Calculated properties

According to PBE, Ga5AlN4P2 (space group Cm) (+2% biaxial strain in the (001) plane, other dimensions held) has a mean nearest-neighbor separation of 2.052 Å, a minimum first-shell coordination distance d_min of Ga of 1.968 Å and a longest Ga bond length in the first coordination shell of 2.339 Å. According to PBEsol, Sc₂O₃ (scandium(III) oxide) (space group P6/mmm) (on the lattice of Y2O3) has a mean nearest-neighbor separation of 2.275 Å and a ⟨dNN⟩ (Sc site, 6-fold coordination) of 2.275 Å. According to PBEsol, MnCo7 (space group P4/mmm) (+3% biaxial strain in the (001) plane, other dimensions held) has a mean nearest-neighbor separation of 2.452 Å, a minimum first-shell coordination distance d_min of Co of 2.447 Å and a longest Co bond length in the first coordination shell of 2.467 Å. At the PBE level, ordered Ga₀.₅Al₀.₅N (space group P3m1) (+2% biaxial strain in the (0001) plane, other dimensions held) shows a mean nearest-neighbor separation of 1.945 Å, a minimum first-shell coordination distance d_min of Al of 1.920 Å and a longest Al bond length in the first coordination shell of 1.954 Å. At the PBEsol level, a sheet of Ga2 In2 Se3 Te1 (+0.75% biaxial strain in its plane) shows a mean nearest-neighbor separation of 2.531 Å, a vertical height h between the lowest and highest atoms of 5.281 Å, a minimum first-shell coordination distance d_min of Te of 2.631 Å and a longest Te bond length in the first coordination shell of 2.798 Å. According to r2SCAN, C2 Mo3 N2 Zr1 (space group P3̄m1) (+3% biaxial strain in the (11-20) plane, other dimensions held) has a mean nearest-neighbor separation of 2.217 Å, a minimum first-shell coordination distance d_min of C of 2.169 Å and a longest C bond length in the first coordination shell of 2.454 Å. According to PBEsol, Hf2 O8 Ti1 V1 (space group C2/m) (-2.4% biaxial strain in the (001) plane, other dimensions held) has a mean nearest-neighbor separation of 1.928 Å, a minimum first-shell coordination distance d_min of O of 1.878 Å and a longest O bond length in the first coordination shell of 2.047 Å. According to PBEsol, δ′-NbN (space group P63/mmc) (+1% biaxial strain in the (0001) plane, other dimensions held) has a mean nearest-neighbor separation of 2.206 Å, a minimum first-shell coordination distance d_min of Nb of 2.206 Å and a longest Nb bond length in the first coordination shell of 2.206 Å. At the PBEsol level, a sheet of Bi1 Sb1 Se4 Sn1 shows a mean nearest-neighbor separation of 2.873 Å, a vertical height h between the lowest and highest atoms of 10.40 Å, an a-axis length of 4.092 Å and an average first-shell bond length around the Se site of 2.933 Å. At the LDA level, Fe2 Mn1 Ni3 (space group P4/mmm) (+1.6% biaxial strain in the (001) plane, other dimensions held) shows a mean nearest-neighbor separation of 2.430 Å, a minimum first-shell coordination distance d_min of Fe of 2.430 Å and a longest Fe bond length in the first coordination shell of 2.495 Å. At the PBEsol level, YAlO3 (space group P63/mmc) (on the lattice of InAlO3) shows a mean nearest-neighbor separation of 1.922 Å and a ⟨dNN⟩ (Y site, 6-fold coordination) of 2.194 Å. At the PBE level, RbOH (space group P21/m) (+1.6% biaxial strain in the (001) plane, other dimensions held) shows a mean nearest-neighbor separation of 1.577 Å, a minimum first-shell coordination distance d_min of O of 0.973 Å and a longest O bond length in the first coordination shell of 0.973 Å. According to rev-vdW-DF2, a sheet of Mo3 Se4 Te2 has a mean nearest-neighbor separation of 2.599 Å, a vertical height h between the lowest and highest atoms of 17.49 Å, an a-axis length of 3.348 Å and a ⟨dNN⟩ (Mo site, 6-fold coordination) of 2.625 Å. At the PBE level, MgHfO₃ (magnesium hafnate) (space group R3m) (on the lattice of MgTiO3) shows a mean nearest-neighbor separation of 1.938 Å and a ⟨dNN⟩ (Hf site, 3-fold coordination) of 1.919 Å. At the PBEsol level, ordered Mg₀.₅Zn₀.₅O (space group P4̄m2) (+3.6% shear strain between [110] and [001]) shows a mean nearest-neighbor separation of 1.967 Å, a minimum first-shell coordination distance d_min of Mg of 1.962 Å and a longest Mg bond length in the first coordination shell of 1.987 Å. According to PBE+D3(BJ), Mo2 Re1 S8 V1 (space group Pmm2) (+3% biaxial strain in the (010) plane, other dimensions held) has a mean nearest-neighbor separation of 2.385 Å, a minimum first-shell coordination distance d_min of S of 2.362 Å and a longest S bond length in the first coordination shell of 2.429 Å. At the PBEsol level, a sheet of S4 Sn1 Ti1 shows a mean nearest-neighbor separation of 2.459 Å, a vertical height h between the lowest and highest atoms of 2.903 Å, an a-axis length of 3.493 Å, a b-axis length of 6.204 Å and a ⟨dNN⟩ (S site, 3-fold coordination) of 2.496 Å. At the PBE level, Sc2InGaO6 (space group R3) (+1.5% biaxial strain in the (0001) plane, other dimensions held) shows a mean nearest-neighbor separation of 2.061 Å, a minimum first-shell coordination distance d_min of Sc of 2.085 Å and a longest Sc bond length in the first coordination shell of 2.223 Å. At the PBEsol level, As1 Fe6 Ge1 (space group R3̄m) (on the lattice of Ru6GeAs) shows a mean nearest-neighbor separation of 2.598 Å and an average first-shell bond length around the Fe site of 2.751 Å. According to PBE, ordered Hg₀.₃₇₅Zn₀.₆₂₅O (space group Pm) (on the lattice of Cd3Zn5O8) has a mean nearest-neighbor separation of 2.025 Å and a ⟨dNN⟩ (Hg site, 4-fold coordination) of 2.266 Å. According to PBEsol, ordered In₀.₁₂₅Al₀.₈₇₅N (space group P4/mmm) (+3% biaxial strain in the (001) plane, other dimensions held) has a mean nearest-neighbor separation of 2.001 Å, a minimum first-shell coordination distance d_min of In of 2.142 Å and a longest In bond length in the first coordination shell of 2.343 Å. According to PBEsol, a sheet of ReTe₂ (rhenium ditelluride) has a mean nearest-neighbor separation of 2.670 Å, a vertical height h between the lowest and highest atoms of 3.283 Å, an a-axis length of 3.647 Å and a ⟨dNN⟩ (Re site, 6-fold coordination) of 2.670 Å. According to PBE, CuAu-ordered GaP₀.₅As₀.₅ (on the lattice of Al2PAs) has a mean nearest-neighbor separation of 2.418 Å and a ⟨dNN⟩ (Ga site, 4-fold coordination) of 2.433 Å. At the r2SCAN level, SrPbO₃ (strontium plumbate) (space group I4/mcm) (on the lattice of BaPbO3) shows a mean nearest-neighbor separation of 2.290 Å and a ⟨dNN⟩ (Sr site, 8-fold coordination) of 2.840 Å.